{"compound": "UBa6O8", "space_group": "No. 225", "method": "r2SCAN+U", "real permittivity ε′ at 633 nm": 1.8, "ε2 at 633 nm": 0.89}
{"compound": "AlAuFe2", "space_group": "No. 139", "method": "DFT-r2SCAN", "real permittivity ε′ at 633 nm": -7.8, "ε2 at 633 nm": 18}
{"compound": "AgPt2Zr", "space_group": "No. 139", "method": "DFT-r2SCAN", "real permittivity ε′ at 633 nm": 9.1, "ε2 at 633 nm": 26}
{"compound": "Ni6SrAs2", "space_group": "No. 123", "method": "DFT-r2SCAN", "real permittivity ε′ at 633 nm": -7.9, "ε2 at 633 nm": 15}
{"compound": "Mg4In", "space_group": "I4/m", "method": "DFT-r2SCAN", "real permittivity ε′ at 633 nm": -34, "ε2 at 633 nm": 14}
{"compound": "SrRh6Sn3Si", "space_group": "P-6m2", "method": "DFT-r2SCAN", "real permittivity ε′ at 633 nm": -1.1, "ε2 at 633 nm": 21}
{"compound": "PdIr4B4", "space_group": "No. 2", "method": "DFT-r2SCAN", "real permittivity ε′ at 633 nm": 6.1, "ε2 at 633 nm": 17}
{"compound": "BaCaNi3", "space_group": "P3m1", "method": "r2SCAN+rVV10", "real permittivity ε′ at 633 nm": -3.3, "ε2 at 633 nm": 11}